DFT results

[rev-vdW-DF2] HfVSe4 (P21/m), spins ferromagnetic: net moment = 0.18 μB per atom
[r2SCAN meta-GGA] MnHg3Se4 (P-43m), spins alternating (110) planes: net moment = 0.00 μB per atom
[PBEsol+SOC] BaYMn₄P₄ (P4/mmm, tetragonal): net moment = 0.52 μB per atom
[DFT (PBEsol)] MnAg2Ga (P4/mmm), on the lattice of MnCu2Ga: net moment = 0.00 μB per atom
[DFT (PBEsol)] Pt₇Ni₄ (P1̄, triclinic), (010) in-plane biaxial strain of +2%: net moment = 0.44 μB per atom
[r2SCAN meta-GGA] Co₃RuAg₆Cu₆ (Pm, monoclinic): net moment = 0.42 μB per atom
[HSE06 hybrid DFT] NiAu₂ (C2/m, monoclinic), at 8 gigapascals: net moment = 0.30 μB per atom
[DFT-LDA] Mn2Ir (Fd-3m): net moment = 0.48 μB per atom
[HSE06 hybrid DFT] Mg₃MnO₄ (Cmmm, orthorhombic), with the lattice vectors of Mg₃CuO₄: net moment = 0.62 μB per atom
[DFT (PBEsol)] URh2Si2 (P4/nmm): net moment = 0.23 μB per atom
[r2SCAN meta-GGA] FeNi₉Li₂ (P4/mmm, tetragonal): net moment = 0.69 μB per atom
[TASK] Mg₂GdLi (I4/mmm, tetragonal), with the lattice vectors of Mg₂GdAg: net moment = 0.00 μB per atom
[r2SCAN+SOC] MnPt₆In (P4/mmm, tetragonal): net moment = 0.56 μB per atom
[BLYP] NiIn₂O₄ spinel, ferromagnetic configuration: net moment = 0.29 μB per atom
[DFT-LDA] FeNi₃B₄ (Pmm2, orthorhombic): net moment = 0.10 μB per atom
[WC] RuMn₂Al₃ (P4/mmm, tetragonal): net moment = 0.69 μB per atom
[LDA+U] MnBi₂FeO₆ (R3̄, rhombohedral): net moment = 0.70 μB per atom
[DFT-LDA] MnAu₆Ag₂ (C2/m, monoclinic): net moment = 0.47 μB per atom
[r2SCAN meta-GGA] FePbTeO₆ (P312, trigonal) (remark: doubtful): net moment = 0.22 μB per atom
[DFT (PBEsol)] NiGeO₃ (R3̄, rhombohedral), with the lattice vectors of NiTiO₃: net moment = 0.00 μB per atom
[DFT (PBEsol)] Co₇Ni₅ (Pmm2, orthorhombic), [001] axis strained uniaxially by +1%: net moment = 1.22 μB per atom
[BEEF-vdW] AuNi₄ (Immm, orthorhombic): net moment = 0.44 μB per atom
[r2SCAN meta-GGA] BaCo₂Si (P6₃/mmc, hexagonal), (0001)-plane biaxial strain: -3.6%, cell clamped out of plane: net moment = 0.76 μB per atom
[r2SCAN meta-GGA] V₄Fe₇RhSi₄ (P4̄3m, cubic), with the lattice vectors of Mn₄Fe₇RhSi₄ (remark: doubtful): net moment = 0.29 μB per atom